According to rev-vdW-DF2, the reaction RhCl₃* → RhCl₂* + Cl* on Si-terminated MnP-type RhSi(011) (axes b < a < c) precovered with 12.6 Si per nm² (1.58 nm² cell) (remark: this method missed its lab check on clean surfaces' barriers; the surface itself rearranges; the layer rearranges into a higher form than its reference, and a lower one may exist; the search may have missed a lower arrangement of the layer; only an estimate, as no saddle converged; the clean surface's value is doubtful) has a TS energy shift, covered minus clean surface, gas-referenced of -1.25 eV.
At the HSE level, a C dangling bond (backed by three Si, a C adatom over a second-layer C) with added H near the interface of nitrided SiO2 on the polar faces of 4H-SiC (0.4 Å into the amorphous SiO2 from interface 1, the Si face, (0001), of 4H-SiC against nitrided SiO2) (remark: one site in one model; the defect moves or rebonds away from this site) shows a total spin magnetic moment (q = +1) of 1 μB and a largest atomic Hirshfeld spin population, on C, charge state +1 of 0.65 μB.
At the HSE06 ΔSCF on r2SCAN geometries level, Bi on Ge's site next to C on Ge's site in diamond-cubic Ge [Fd-3m] (at the measured lattice, charge +1, atom: Bi with 1 C at 2.39 Å and 3 Ge at 2.73 Å, part of the defect) (remark: such values missed their lab check, which had only other elements; one k-point can split like atoms by about 0.3 eV; the frozen core may make Bi's shifts too large) shows a Bi 4f core-level binding energy shift relative to substitutional Bi on the Ge site in charge state +1 of 0.24 eV.
At the GGA-PBEsol level, the band of the Si-N stretch of NH2 bonded to Si (2 modes per cell) at the reacting site before the step N-H* + SiMe2(NMe2)2 → N-SiMe2(NMe2)* + HNMe2 on β-Si3N4(0001) with 6.0 NH2 and 6.0 NH per nm² (1.5 nm² cell) (remark: such values missed their lab check in r2SCAN+rVV10) shows an intensity-weighted harmonic frequency ΣI_iω_i/ΣI_i of 826 cm-1.
At the PBEsol ΔSCF on HSE06 geometries level, an added Zn atom (bonded to 4 O at 1.92 to 2.00 Å; 5.2 Å into the amorphous Al2O3 from the interface) at Zn on Al's site (charge -1; 5.2 Å into the amorphous Al2O3 from the interface) in a stack of Al₂O₃ on InGaZn₄O₇ (both amorphous) (remark: atoms' shifts narrowly missed their lab check; one small model of the interface) shows a core-level Zn 2p3/2 binding energy (on a scale that puts the mean O 1s line of the amorphous Al2O3 at 531 eV, calibrated to one measured line of each element) of 1021.21 eV.
At the LAK on r2SCAN geometries level, an O atom (bonded to 1 In, 2 Ga and 1 Zn; 2.72 Å from the defect) at an O vacancy (charge 0; the missing O was bonded to 3 In; nearest metals In at 1.8 Å, In at 2.0 Å, In at 2.5 Å, Zn at 3.4 Å and Ga at 3.5 Å) in a-InGaZnO (In:Ga:Zn = 2:3:1) (remark: such values missed their lab check; a learned potential made the glass) shows a ¹⁷O quadrupole coupling C_Q (eQV_zz/h) of 1.77 MHz.
According to r²SCAN, a Si_La center in hexagonal La₂O₃ (net spin 0 μB at charge +1 and 1 μB at charge 0) (remark: one charge is never the lowest (negative U); depends on the cell's size; the host also self-traps holes; such values missed their lab check) has an emission linewidth at 0 K for hole capture by the 0 charge state of 0.45 eV.
At the PBEsol on HSE06 geometries level, the (Ge_Zr–Ti_Zr) defect complex in monoclinic ZrO₂ [No. 14] (charge +1, spin 1/2, about C1 symmetry, nucleus: Zr with 7 O at 2.02 to 2.32 Å, 2.23 Å from the atom with the most spin) (remark: a lower, rearranged state exists; the isotropic part is numerically unsure by about 3 MHz; the isotropic part lacks core polarization) shows an isotropic component of the ⁹¹Zr hyperfine tensor of 5.62 MHz.